We ran PET-MAD, by classical dynamics on Y5Hf3N8 [R-3m] (temperature: 1600) and found that its mean linear thermal expansion coefficient from 300 to 1600 K by molecular dynamics with a universal interatomic potential is 10.2 ppm/K.